Calculated properties

Q: What does PET-MAD-S 1.6 (machine-learned potential) give for Hg4Cu3 in I4/mmm?
A: The stiffness matrix element C11 is 77.55 GPa, the stiffness matrix element C12 is 76.96 GPa, the stiffness matrix element C13 is 64.39 GPa, the stiffness matrix element C33 is 78.66 GPa and the stiffness matrix element C44 is -28.42 GPa.

Task: estimate the GGA-PBEsol result for Pb4SSe2Te in F222, orthorhombic.
Answer: volume 28.9 Å^3/atom